{"compound": "Ge(SO3)2", "space_group": "P21/c", "system": "As on Ge's site, in the growth that favours it most", "method": "r²SCAN with HSE06 band edges", "formation energy (charge +1, Fermi level at VBM) [eV]": -0.99, "formation energy (charge 0, Fermi level at VBM) [eV]": 2.00, "formation energy (charge -1, Fermi level at VBM) [eV]": 4.68}
{"compound": "SrRuO3", "space_group": "I4/mcm", "system": "dilute Ag solute", "method": "DFT (r2SCAN)", "remark": "it replaces Sr", "solution energy at the solubility limit [eV]": 0.91, "ΔV [Å³ per solute atom]": -4.2}
{"compound": "Ca₂Bi₂O₂S₃ (201̄)", "space_group": "C2/m", "system": "top layer S, then Bi, from the bulk band edges", "method": "DFT (r2SCAN)", "IP [eV]": 5.1}
{"compound": "Ti₀.₅Hf₀.₅N", "space_group": "Fm3̄m", "system": "random substitutional alloy", "method": "DFT (r2SCAN)", "cell volume per atom [A^3/atom]": 11}
{"compound": "B20 OsSi (111)", "system": "top layer a half-occupied layer of Os, then Si, from the bulk band edges", "method": "DFT (r2SCAN)", "electron affinity (EA) [eV]": 4.6}
{"compound": "rocksalt MgO", "system": "migration of the Hf interstitial, 4+ charge state", "method": "hybrid DFT (HSE06)", "remark": "1 of the search's elastic bands or relaxations gave no result, which could hide a lower path; r2SCAN's barrier changed by +1.18 eV from the smaller supercell to the larger, so it may not be converged in the cell's size; In r2SCAN another form that isn't compact lies up to 0.4 eV below the one that the barrier counts from", "energy barrier for three-dimensional migration [eV]": 3.92}
{"compound": "MgSi2B12", "space_group": "Pnma", "system": "(101) surface, ending in B over SiB3, Mg, 2 B, 2 B, B, SiB3, Mg, 3 B, Si, B, 2 B, 2 B, 3 B and Si", "method": "DFT (r2SCAN)", "E_vac − E_F [eV]": 4.2}
{"compound": "α-quartz GeO2", "space_group": "P3121", "system": "Al on Ge's site next to N on O's site", "method": "PBE0", "(+/0) thermodynamic transition level above the valence band edge [eV]": 2.63, "(0/-) thermodynamic transition level above the valence band edge [eV]": 3.35, "(-/2-) thermodynamic transition level above the valence band edge [eV]": 4.81}
{"compound": "SrFe2As2", "space_group": "I4/mmm", "system": "(103) surface, ending in Fe over As", "method": "DFT (r2SCAN)", "surface energy σ [J/m^2]": 0.7}
{"compound": "4H-SiC", "space_group": "P63mc", "system": "C on Si's site next to F on C's site", "method": "hybrid DFT (HSE06)", "net spin magnetic moment m_s at defect charge +3 [Bohr magnetons]": 0, "net spin magnetic moment m_s at defect charge +2 [Bohr magnetons]": 1, "net spin magnetic moment m_s at defect charge +1 [Bohr magnetons]": 0, "net spin magnetic moment m_s at defect charge 0 [Bohr magnetons]": 1, "net spin magnetic moment m_s at defect charge -1 [Bohr magnetons]": 0, "net spin magnetic moment m_s at defect charge -3 [Bohr magnetons]": 0}
{"compound": "FeIn(AsO₄)₂ (100)", "space_group": "I4̄m2", "system": "top layer 2 O, then FeInAs₂O₄, from the bulk band edges", "method": "r²SCAN+U", "electron affinity (EA) [eV]": 5.7}
{"compound": "Sr₄BiI₅", "space_group": "C2/m", "system": "substitutional C on the Bi site", "method": "r²SCAN+rVV10 with HSE06 band edges", "remark": "further charges may be stable", "number of unpaired electrons in the 0 charge state": 1, "number of unpaired electrons in the -1 charge state": 0.00}
{"compound": "monoclinic ZrO2", "space_group": "P21/c", "system": "Ca on Zr's site next to Ti on Zr's site", "method": "hybrid DFT (HSE06)", "remark": "the host may rearrange around Ca_Zr–Ti_Zr(0); the host may rearrange around Ca_Zr(0)", "association energy (energy released on pairing) for neutral defects [eV]": 0.51}
{"compound": "Pd₅InAs", "space_group": "P4/mmm", "system": "neutral As vacancy, arsenic-rich environment", "method": "DFT (r2SCAN)", "unrelaxed E_form [eV]": 3.32, "net magnetic moment change Δμ [Bohr magnetons]": 0.0}
{"compound": "Co₁.₅Ni₁.₅B", "space_group": "Pnma", "system": "random substitutional alloy", "method": "DFT (r2SCAN)", "site-averaged size of the atomic-sphere spin moment on nickel [Bohr magnetons]": 0.22, "site-averaged size of the atomic-sphere spin moment on cobalt [Bohr magnetons]": 1.55, "site-averaged size of the atomic-sphere spin moment on boron [Bohr magnetons]": 0.06}
{"compound": "Li4Ta3NbO12", "space_group": "R3", "system": "Ta vacancy, site 3a at 0 0 0.39, in the growth that favours it most", "method": "r²SCAN with HSE06 band edges", "formation energy (charge +3, Fermi level at VBM) [eV]": 2.08, "formation energy (charge 0, Fermi level at VBM) [eV]": 6.66, "formation energy (charge -1, Fermi level at VBM) [eV]": 9.08, "formation energy (charge -2, Fermi level at VBM) [eV]": 11.80, "formation energy (charge -3, Fermi level at VBM) [eV]": 14.50, "formation energy (charge -4, Fermi level at VBM) [eV]": 16.48}